We ran RPBE//rev-vdW-DF2 on WCl5* dissociation to WCl4* + Cl* at the (110) surface of tungsten (remark: this method puts whole depositions too far uphill) and found that its surface reaction energy ΔE, each adsorbate in its own cell is -0.74 eV. When the reaction O-H* + WCl5 → O-WCl4* + HCl at a full inhibitor layer of acetic acid (bound by AcOH + OH* → C2H3O2* + H2O; 3.4 per nm²), less one molecule per cell, on a-SiO2 slab with 4.1 surface OH per nm² (cell footprint 1.45 nm²) is calculated with r²SCAN+rVV10 (remark: not checked against measurements; one patch of a glass that a learned potential made; the slab has a lower form), the ΔE_rxn (separated reactants → separated products) is -0.02 eV. When HfBr3* → HfBr2* + Br* on Hf/N-terminated HfN(100) is calculated with rev-vdW-DF2 (remark: this method puts whole depositions too far uphill; the program warned about an electronic state), the surface reaction energy ΔE, each adsorbate in its own cell is -0.12 eV. When the reaction O-H* + Ru(acac)2(CO)2 → O-Ru(acac)(CO)2* + Hacac (Ru(acac)2(CO)2 = bis(acetylacetonato)dicarbonylruthenium) on amorphous WO3 with 4.1 OH per nm² (a model of tungsten's native oxide) (1.46 nm² cell) is calculated with ωB97M-V//r²SCAN+rVV10 (remark: not checked against measurements; one patch of a glass that a learned potential made), the reaction energy before product desorption, relative to the separated reactants is -1.19 eV, the ΔE_rxn (separated reactants → separated products) is -0.21 eV and the product desorption energy is 0.98 eV. We ran RPBE//rev-vdW-DF2 on the surface reaction CH3CH(a) → CH3(a) + CH(a) on NiSi(010) terminated by both Ni and Si atoms (cell with b < a < c) (remark: not checked against measurements) and found that its surface reaction energy ΔE, each adsorbate in its own cell is -0.04 eV. When SiHF* → SiF* + H* on Co/Si-terminated CoSi(100) is calculated with RPBE//rev-vdW-DF2 (remark: not checked against measurements), the surface reaction energy ΔE, each adsorbate in its own cell is 0.18 eV. We ran RPBE//rev-vdW-DF2 on the reaction CoCp2* → Co(cyclo[CCHCHCHCH])(Cp)* + H* on Co(0001) (remark: this method puts whole depositions too far uphill) and found that its surface reaction energy ΔE, each adsorbate in its own cell is -0.49 eV. We ran r²SCAN+rVV10 on the reaction Si-CH3 + NH3 → Si-NH2 + CH4 of one molecule with one Si-CH3 bond in low-k organosilicate glass (SiCOH) with a 1:1 CH3:Si ratio (Si22C22O33H66 supercell) (for one 1.84 Å Si–C bond selected for low transition-state energy, attacked Si coordinated by 3 O and 1 C, leaving C by 3 H and 1 Si, at 111°, 111° and 112° to the breaking bond) (remark: this method missed its lab check on reaction energies; the glass is a bond-switching model) and found that its energy change on reaction (starting from the free gas and the empty glass, by-product lost to the gas phase, negative if energetically favoured) is -0.77 eV. When the reaction Hf(OiPr)4 → C12H27HfO4* + H* (by C-H scission, with the H going to the surface's N; Hf(OiPr)4 = tetraisopropoxohafnium) on clean TiN (100) facet (cell footprint 1.78 nm²) is calculated with RPBE//r²SCAN+rVV10 (remark: not checked against measurements), the reaction energy before product desorption, relative to the separated reactants is 1.69 eV. When the reaction H2O* + F* → HF* + OH* on Mo(111) is calculated with r²SCAN+rVV10//rev-vdW-DF2 (remark: not checked against measurements), the surface reaction energy ΔE, each adsorbate in its own cell is 0.39 eV. When Al(C2H5)Cl* → Al(C2H5)* + Cl* on Al/Ni-terminated NiAl(110) is calculated with RPBE//rev-vdW-DF2 (remark: this method puts whole depositions too far uphill), the surface reaction energy ΔE, each adsorbate in its own cell is 0.46 eV. We ran r²SCAN+rVV10//rev-vdW-DF2 on the elementary step cyclo[CH(SiCl)CHCHCHCH]* → c-C5H5* + SiCl* on the silicon-terminated tetragonal MoSi2(112) surface (remark: not checked against measurements; the surface itself rearranges) and found that its surface reaction energy ΔE, each adsorbate in its own cell is 0.35 eV. When the reaction CCN* → CN* + C* on Ir(111) is calculated with rev-vdW-DF2 (remark: not checked against measurements), the surface reaction energy ΔE, each adsorbate in its own cell is 0.16 eV. When the reaction Si-H + NH3 → Si-NH2 + H2 of one molecule with one Si-H bond in amorphous hydrogenated silicon carbide (a-SiC:H) containing 42 at.% hydrogen (Si40C44H60 model) (at one 1.48 Å bond picked as typical, with the attacked Si bonded to 1 H, 1 C and 2 Si, and the leaving H to 1 Si) is calculated with rev-vdW-DF2 on r²SCAN+rVV10 geometries (remark: the same calculation in r2SCAN+rVV10 missed its lab check on reaction energies; the glass is a bond-switching model), the energy change on reaction (starting from the free gas and the empty glass, by-product lost to the gas phase, negative if energetically favoured) is 0.32 eV. We ran HSE06-D3(BJ)//r²SCAN+rVV10 on the etch step (*Si)2(*SiH)GeF + HF(g) + H2O(g) → (*Si)(*SiH)GeF2 + *SiH + H2O(g) (HF breaking the Ge-Si back bond, with H2O as the proton's relay) on Si0.5Ge0.5(100)-2×1 capped with one H per dimer atom (1.22 nm² cell, Ge site starting with one 1.76 Å bond to F and 2.40, 2.41 and 2.45 Å bonds to Si) (remark: not checked against measurements; one random arrangement of the alloy; other bonds change too) and found that its ΔE_rxn (separated reactants → separated products) is 0.09 eV, its E(adsorbed products) − E(separated reactants) is -0.24 eV and its desorption energy (E_des) of the gas-phase product is 0.33 eV. We ran rev-vdW-DF2 on the reaction SiH2CH3* → CH3* + SiH2* on Ni-terminated δ-Ni2Si(100) (axes b < a < c) (remark: not checked against measurements) and found that its surface reaction energy ΔE, each adsorbate in its own cell is 0.79 eV. We ran optB88-vdW//r²SCAN+rVV10 on the reaction RuO4 → RuO3* + O* at a full inhibitor layer of benzotriazole (bound by benzotriazole → C6H5N3*; 1.9 per nm²), less one molecule per cell, on Ru(0001) (clean surface) (cell footprint 1.57 nm²) (remark: not checked against measurements; its electronic state is in doubt) and found that its reaction energy before product desorption, relative to the separated reactants is -4.57 eV. When the reaction AlH(N(CH3)3)* → Al(N(CH3)3)* + H* on Pt(111) is calculated with optB88-vdW//rev-vdW-DF2 (remark: this method puts whole depositions too far uphill; a pose with a barely broken bond is lower), the surface reaction energy ΔE, each adsorbate in its own cell is -0.66 eV. We ran rev-vdW-DF2 on MoF* + H* → Mo* + HF* on an Si-terminated Mo3Si(110) slab (remark: this method puts whole depositions too far uphill) and found that its surface reaction energy ΔE, each adsorbate in its own cell is 1.50 eV. We ran optB88-vdW//rev-vdW-DF2 on F atom transfer from adsorbed SiF2 to the Si-terminated Mo5Si3(110) surface, leaving SiF* (remark: not checked against measurements) and found that its surface reaction energy ΔE, each adsorbate in its own cell is 0.54 eV. We ran r²SCAN+rVV10//rev-vdW-DF2 on H atom transfer from adsorbed CH3CCH to the Si-terminated CoSi2(111) surface, leaving CH3CC* (remark: not checked against measurements) and found that its surface reaction energy ΔE, each adsorbate in its own cell is 0.78 eV. When Cl transfer from adsorbed SiCl3N(CH3)2 to the Si/Ti-terminated C54-TiSi2(131) surface (unit cell with a < b < c) to give SiCl2N(CH3)2* and Cl* is calculated with rev-vdW-DF2 (remark: not checked against measurements), the surface reaction energy ΔE, each adsorbate in its own cell is -2.21 eV. We ran HSE06-D3(BJ)//r²SCAN+rVV10 on the reaction [C2H5O]* + HfCp(NMe2)3 → NMe2* + [C2H5O]Hf(C5H5)(NMe2)2 (HfCp(NMe2)3 = (cyclopentadienyl)tris(dimethylamido)hafnium) at a full inhibitor layer of ethanol (bound by EtOH + OH* → C2H5O* + H2O; 5.9 per nm²), less one molecule per cell, on a-HfO2 slab with 6.7 surface OH per nm² (cell footprint 1.19 nm²) (remark: not checked against measurements; in the adsorbed product the ligand only bridges to the surface; one patch of a glass that a learned potential made) and found that its reaction energy before product desorption, relative to the separated reactants is 1.56 eV. We ran r²SCAN on r²SCAN+rVV10 geometries on the reaction Si-N + HF → Si-F + H-N of one molecule with one Si-N bond in amorphous Hf2Si2O5N2 (at one 1.78 Å bond picked for a low transition state and for a low product, with the attacked Si bonded to 3 O and 1 N, and the leaving N to 3 Si at angles of 116° and 120° to the bond) (remark: the same calculation in r2SCAN+rVV10 missed its lab check on reaction energies; a learned potential made the glass; the search is unsure in glasses with a metal; the molecule splits at another bond first) and found that its E(product) − E(empty glass) − E(free molecule) is -2.45 eV.